## (010) Hg3S2Te surface in Cc, 13.0 Å film
PBEsol results
IP: 5.22 eV

## AuAgS4 in P2/c, neutral Vac_{Ag} defect, 24-atom cell, from the pure elements
HSE06 results
remark: doubtful: it includes the strain energy of another functional's geometry
defect formation enthalpy ΔHf: 1.24 eV

## (110) Sr3BeN2O surface in P4/mmm, 5.3 Å film
HISS results
computed minimum direct band gap: 2.054 eV

## (101) Pt2Ni3 surface in I4/mmm, 7.9 Å film
r2SCAN results
average nearest-neighbor distance: 2.422 Å
film thickness (nucleus to nucleus): 6.998 Å
minimum distance between any two atoms: 2.334 Å